Calculated properties

When the surface reaction C2H2* + O* ⟶ CHC* + OH* on the Ru(10-15) slab is calculated with r2SCAN+rVV10//rev-vdW-DF2 (remark: not checked against measurements), the reaction energy at infinite separation of the adsorbed species is -0.14 eV. When an Al atom (bonded to 2 C and Cl, and to 3 Mo of the surface) of intact adsorbed AlMe2Cl on bare Mo(110) (coverage 0.89 per nm²) is calculated with r2SCAN on r2SCAN+rVV10 geometries (remark: at best metastable, as a reacted form is lower), the ground-state QTAIM charge of Al is 1.95 e, the Al Bader charge (core-hole state, incl. hole charge) is 1.39 e and the increase in the adsorbate's Bader electron population with the core hole (an overestimate of the charge transfer) is 1.19. When gaseous CoI2 (name: cobalt diiodide) is calculated with ωB97X-D3(BJ), the centre-to-ligand Co–I distance is 2.404 Å and the I-Co-I bond angle is 180 deg. We ran RPBE//rev-vdW-DF2 on the reaction PtCl(CO)* → PtCl* + CO* on Si-terminated PtSi(011) (axes b < a < c) and found that its reaction barrier measured from the adsorbed reactant is 1.32 eV. When AlH(CH3)F surface species on an Al3Ta(110) slab with aluminum termination is calculated with rev-vdW-DF2, the minimum Al(ads)-Al(surf) bond distance is 2.65 Å, the shortest Al–Ta bond length between adsorbate and surface is 2.81 Å, the shortest F–Al bond length between adsorbate and surface is 1.87 Å, the shortest H–Al bond length between adsorbate and surface is 1.73 Å, the aluminum–carbon bond length in the adsorbate is 1.96 Å and the carbon–hydrogen bond length in the adsorbate is 1.10 Å. When the gas-phase abstraction Ir(acac)(cod) + H → Ir(cyclo[CH2CH2CHCHCH2CHCHCH])(acac) + H2 (acac: acetylacetonate, cod: 1,5-cyclooctadiene) is calculated with PBE0-D3(BJ)//ωB97X-D3(BJ) (remark: the same calculation in ωB97M-V missed its lab check on activation energies), the activation enthalpy at 298 K relative to the separated reactants on the doublet surface is 2.5 kJ/mol. We ran rev-vdW-DF2 on Ni interstitial inside the layer of free-standing monolayer 1T-SnS2 (remark: the same atoms are lower as another defect; not checked against measurements) and found that its binding energy of the free neutral atom to the sheet (positive if bound) is 3.84 eV. We ran LDA on r2SCAN+rVV10 geometries on a slab of Pca2_1 HfO2(111) in contact on both sides with the (111) surface of short-circuited rhodium electrodes (t_FE = 6 cation layers, Rh (fcc) strained to the FE, abrupt interfaces, single domain, P referenced to Fm-3m fluorite) (remark: not checked against measurements) and found that its internal electric field along the film normal (positive along the polarization) is 0.6 MV/cm. We ran HSE06 on perovskite CaNiH3 (r2SCAN-optimized geometry) and found that its resistivity–mean free path product, constant-λ approximation is 13.6 ×10⁻¹⁶ Ω m². When Mo(CO)6 adsorbed on a full inhibitor layer of bis(dimethylamino)dimethylsilane (bound by SiMe2(NMe2)2 → SiC4H12N* + C2H6N*; 1.3 per nm²) on bare W(110) surface (1.48 nm² surface unit cell) is calculated with transition-state theory on r2SCAN+rVV10 (remark: not checked against measurements; it binds more strongly between the inhibitors; with estimated vibrations), the log10 of the molecular desorption rate constant in s⁻¹ at 150 °C is 12.3. We ran LAK on r2SCAN geometries on an In atom (bonded to 5 O; 2.98 Å from the defect) at interstitial H (charge -1; as a hydroxyl; nearest metals Zn at 2.0 Å, In at 2.4 Å, In at 2.7 Å, In at 2.7 Å and In at 3.0 Å) in a-In-Zn-O (cation ratio In:Zn = 1:1) (remark: such values missed their lab check, which had only other elements; a learned potential made the glass; metals trap two of the electrons, and in HSE06 such forms are almost never as stable as charge +1) and found that its ¹¹⁵In NQCC (C_Q) is 167 MHz. We ran a collision-limit estimate on ωB97M(2)//PBE0-D3(BJ) on the gas-phase reaction ScCp2Br → ScCp2 + Br (remark: not checked against measurements) and found that its log10(k∞,max/s⁻¹) at 200 °C is -31.0, its log10(k∞,max/s⁻¹) at 300 °C is -22.6 and its log10(k∞,max/s⁻¹) at 400 °C is -16.8. When amorphous Ni60Nb40 with one Ni atom replaced by Cu (unweighted average over sites) is calculated with RPBE on r2SCAN geometries (remark: the same calculation in r2SCAN missed its lab check; a learned potential made the glass; only 2 sites gave a value; sites were chosen for an easy hop of the host's atom), the vacancy-assisted diffusion activation energy measured from the Ni self-diffusion value (difference of migration barriers, less the binding to the vacancy) is -0.14 eV. When one H2O molecule in amorphous SiBCN with 8% H (modelled as Si28B24N54C8H10) (at one cell's bottleneck, in a ring of 3 Si, 4 B, 1 C and 6 N atoms, centred 1.63 Å from the nearest atom of the undisturbed glass, closest contact H to N 1.64 Å) is calculated with PBE0-D3(BJ) on r2SCAN+rVV10 geometries (remark: not checked against measurements; the glass is a bond-switching model; for the intact gas, which may also react with the glass), the percolation barrier for permeation through the glass, measured from the free gas is 0.80 eV and the diffusion barrier (highest point on the lowest-barrier path through the glass, relative to the lowest-energy site) is 1.58 eV. When Al(C2H5)(acac) adsorbed on Al-terminated θ-CuAl2(001) (acac: acetylacetonate) is calculated with rev-vdW-DF2, the longest C–O bond in the adsorbed species is 1.50 Å. We ran optB86b-vdW on r2SCAN geometries on Ni impurity in tetragonal WSi2 [I4/mmm] (chemical potentials bounded by the elemental phases or spontaneous vacancy formation, competing compounds not considered) (remark: the same calculation in r2SCAN missed its lab check; may not be converged with the cell's size; this route is in doubt) and found that its activation energy for W-vacancy-mediated diffusion at equilibrium under W-rich conditions, referenced to the most stable site is 10.12 eV, its equilibrium activation energy Q for diffusion via Si vacancies in the W-rich limit, measured from its lowest-energy site is 2.38 eV, its equilibrium activation energy Q for diffusion via W vacancies in the Si-rich limit, measured from its lowest-energy site is 8.08 eV and its activation energy for Si-vacancy-mediated diffusion at equilibrium under Si-rich conditions, referenced to the most stable site is 3.10 eV. When the gas-phase dissociative electron attachment e⁻ + MoMe(CO)3 → MoMe(CO)2⁻ + CO is calculated with CCSD(T)//ωB97X-D3(BJ) (remark: not checked against measurements; a ground state's spin is unsure), the thermodynamic threshold (T = 0 K) is -0.13 eV. We ran HSE06 on polar orthorhombic ZrO2 (space group Pca2_1) with 12.5% of the cations replaced by Lu and 12.5% by Ta (zero external stress, random alloy modelled by one Zr24Lu4Ta4O64 SQS) and found that its direction-averaged clamped-strain static permittivity is 25.3, its static dielectric constant for E ∥ a (long axis), clamped cell is 21.4, its clamped static relative permittivity along b is 27.7 and its polar-axis (c) static dielectric constant, strain-clamped is 26.8. We ran ωB97M-V//ωB97X-D3(BJ) on gaseous SnF4(py) (name: tetrafluoro(pyridine)tin) and found that its ΔE for relaxation of the cation from the neutral geometry to a weakly bound fragment complex is -0.65 eV and its change in anion energy upon geometry optimization from the neutral structure is -0.62 eV. We ran HSE06 on r2SCAN geometries on an O atom (bonded to 4 Zn; 2.99 Å from the defect) at an O vacancy (charge 0; the missing O was bonded to 4 Zn; nearest metals Zn at 1.6 Å, Zn at 1.7 Å, Zn at 1.7 Å, Zn at 1.9 Å and Zn at 3.7 Å) in a-Ga-Zn-O (cation ratio Ga:Zn = 1:5) (remark: such values missed their lab check; a learned potential made the glass) and found that its ¹⁷O quadrupolar coupling constant C_Q is -2.31 MHz. We ran transition-state theory on rev-vdW-DF2//r2SCAN+rVV10 on the reaction [C5H6N]* + Ru(tmm)(CO)3 → [C5H6N]Ru(tmm)(CO)2* + CO (Ru(tmm)(CO)3 = tricarbonyl(trimethylenemethane)ruthenium) at a full inhibitor layer of pyridine (bound by pyridine + H* → C5H6N*; 1.4 per nm²), less one molecule per cell, on a-TiO2 (4.1 OH/nm²) (1.46 nm² surface unit cell, gas-phase pressure of 10 Pa) (remark: not checked against measurements; a product has no bond to the surface, and might desorb; an unconfirmed saddle; one patch of a glass that a learned potential made; with estimated vibrations) and found that its log10 of the net rate per site in s⁻¹ at 150 °C, ignoring competing reactions is -19.3, its log10 of the net rate per site in s⁻¹ at 250 °C, ignoring competing reactions is -15.8 and its log10 of the net rate per site in s⁻¹ at 350 °C, ignoring competing reactions is -13.4. We ran RPBE ΔSCF on r2SCAN+rVV10 geometries on a surface Ru atom (bonded to 6 Al and 4 Ru, and to O of the adsorbate; 0.1 Å above the adsorbate-free surface's top heavy atom) beside intact adsorbed N2O on clean RuAl(110) surface (surface coverage 1.00 nm⁻²) (remark: its lab check passed, but had no case like this; its calibration, in a metal, may not carry over; at best metastable, as a reacted form is lower) and found that its E_B(Ru 3d5/2) (E_F = 0, calibrated to one experimental line) is 279.05 eV. When Ta on Ge's site in zinc-blende GeSi [F-43m] is calculated with HSE06 (remark: spin-orbit coupling matters here, and is left out; less sure for a partly filled d or f shell; a charge may not be stable), the (0/+) level relative to the valence band maximum is 0.05 eV and the (0/+) level's depth below the conduction band minimum is 1.04 eV. When single V atom on freestanding 1H-NbS2 monolayer with one S vacancy in the top S layer is calculated with RPBE on rev-vdW-DF2 geometries (remark: the same calculation in r2SCAN+rVV10 missed its lab check), the E_b at the lowest-energy site, relative to the free atom (positive = bound) is 4.55 eV, the ΔE_TS for atom permeation, referenced to the gas-phase atom is -2.87 eV, the energy at the global minimum site vs. adatom on the pristine sheet is 0.52 eV and the energy difference between the penetration transition state and an adatom on the pristine sheet, positive if the transition state is higher is 2.20 eV. We ran r2SCAN ΔSCF on a Zn atom (with a share of the trapped electrons; neighbours O at 2.02, 2.05 and 2.08 Å; nearest metal Ga at 2.50 Å; 1.48 Å from the defect) at an O vacancy (charge 0; the missing O was bonded to 1 Ga and 2 Zn; nearest metals Ga at 1.5 Å, Zn at 1.5 Å, Zn at 2.2 Å, Ga at 3.2 Å and Ga at 3.6 Å) in amorphous InGaZnO4 (remark: not checked against measurements; a learned potential made the glass) and found that its Zn 2p binding energy relative to the average for zinc in the defect-free film is 0.06 eV. When ZrO2 in the polar orthorhombic Pca2_1 structure with Ge replacing 6.25% of the cations, the dopants filling adjacent (001) cation planes of the polar phase in turn (fully relaxed Zr30Ge2O64 supercell, single-domain, x_1 along the long axis and x_3 along P, with P referenced to fluorite) is calculated with HSE06 (remark: not checked against measurements), the e33 piezoelectric coefficient is -1.48 C/m2, the e31 piezoelectric coefficient is -2.25 C/m2, the e32 piezoelectric coefficient is -2.22 C/m2, the e15 piezoelectric coefficient is -0.62 C/m2 and the e24 piezoelectric coefficient is 0.77 C/m2. We ran harmonic transition-state theory on r2SCAN+rVV10//rev-vdW-DF2 on the H-transfer step from adsorbed AlH2I to the Cu(111) surface, AlH2I* → AlHI* + H* (remark: the same calculation in rev-vdW-DF2 missed its lab check on barriers) and found that its log10 of the rate constant of the forward reaction in s⁻¹ at 200 °C is 12.7, its log10 of the rate constant of the forward reaction in s⁻¹ at 300 °C is 12.8, its log10 of the rate constant of the forward reaction in s⁻¹ at 400 °C is 12.8 and its log10 γ at 300 °C, γ = reaction probability per gas-surface collision is 0.0. When the C_{Si}-F_{i} complex in Si (charge -1, Cs but nearly C2v symmetry, local vibrational mode: the 3rd highest of 3) is calculated with r2SCAN (remark: less sure, as it changed much in a smaller cell), the kinetic energy distribution (KED) fraction for the C atom in the defect is 0.69, the fraction of the mode's kinetic energy on a Si atom 1.97 Å from the defect's C atom (larger fraction of 2 such atoms) is 0.05, the kinetic energy fraction of the mode localized on the smaller contributor of the 2 Si neighbors at 1.97 Å from the defect C is 0.05, the fraction of the mode's kinetic energy on a Si atom 2.02 Å from the defect's F atom is 0.04, the fraction of the mode's kinetic energy on a Si atom 1.88 Å from the defect's F atom is 0.03 and the angle between ⟨110⟩ and the displacement of the defect C atom is 0 deg. We ran r2SCAN+rVV10 on a tetragonal PbTiO3(001) thin film (space group P4mm) with platinum (001) top and bottom electrodes shorted together (17 cation planes thick, ending in PbO, fcc Pt strained to fit the film, abrupt single-domain model, with Ca in place of all the outermost cations at its top interface, polarized toward the top interface, planes counted from the interface that the polarization points away from) (remark: not checked against measurements) and found that its Bader charge averaged over the cations in cation plane 1 is 1.39 e, its Bader charge averaged over the cations in cation plane 2 is 2.30 e, its Bader charge averaged over the cations in cation plane 3 is 1.44 e, its Bader charge averaged over the cations in cation plane 4 is 2.31 e, its Bader charge averaged over the cations in cation plane 5 is 1.44 e and its Bader charge averaged over the cations in cation plane 6 is 2.31 e. When a Cl atom (in Cl3Si; bonded to Si, and to Al of the surface) of reacted SiCl4 (split into Cl3Si (on Al and Ni) and Cl (on Al and Ni)) on clean NiAl(110) surface (surface coverage 1.08 nm⁻²) is calculated with r2SCAN ΔSCF on r2SCAN+rVV10 geometries (remark: its lab check passed, but had no case like this; other products may be lower), the E_B(Cl 2p3/2) (E_F = 0, calibrated to one experimental line) is 199.20 eV. When amorphous Cu50Zr50 with one Cu atom replaced by Rh (unweighted average over sites) is calculated with r2SCAN (remark: a learned potential made the glass), the magnetic moment of Rh is 0.0 μB and the nearest-neighbour distance from Rh is 2.56 Å. We ran r2SCAN+rVV10 on the reaction O-H* + MoO2Cl2 → O-MoO2Cl* + HCl at a full inhibitor layer of tris(dimethylamino)(methyl)silane (bound by SiMe(NMe2)3 + H* → SiC5H15N2* + C2H7N; 1.4 per nm²), less one molecule per cell, on a-SiO2 (4.1 OH/nm²) (1.45 nm² surface unit cell) (remark: one patch of a glass that a learned potential made; the slab has a lower form) and found that its Bader net atomic charge of the reacting O at the saddle point is -1.45 e, its Bader net atomic charge of the reacting H at the saddle point is 0.52 e, its Bader net atomic charge of the reacting Mo at the saddle point is 2.60 e and its Bader net atomic charge of the reacting Cl at the saddle point is -0.63 e.